| crystal | space group | theory | result |
|---|---|---|---|
| Zr2Cu2GeSiP2 | P-4m2 | DFT-r2SCAN | C11 280 GPa; C12 77.6 GPa; C13 86.9 GPa; C33 220 GPa; C44 91.3 GPa; C66 112 GPa |
| Ca2AuAs | Amm2 | r2SCAN+rVV10 | C11 96.2 GPa; C12 41.6 GPa; C13 41.5 GPa; C22 96.2 GPa; C23 25.8 GPa; C33 107 GPa |